Computed values

Ru(PF2)(PF3)2(ads) → Ru(PF2)(PF3)(ads) + PF3(ads) on Ru(0001) was studied in optB88-vdW//rev-vdW-DF2 (remark: this method puts whole depositions too far uphill), where its ΔE_rxn (species adsorbed separately) equals -0.22 eV.
The reaction C4H9S* + H2O → BuSH + OH* at a full inhibitor layer of butanethiol (bound by BuSH → C4H9S* + ½ H2; 5.9 per nm²) on bare molybdenum(110) (supercell area of 1.54 nm²) was studied in RPBE//r2SCAN+rVV10 (remark: r2SCAN+rVV10 missed its lab check on layers' densities and losses), where its final-state energy with products adsorbed, relative to reactants at infinite separation equals 1.33 eV, its reaction energy from the separated reactants to the separated products equals 0.06 eV and its energy of desorption of the volatile product equals -1.27 eV.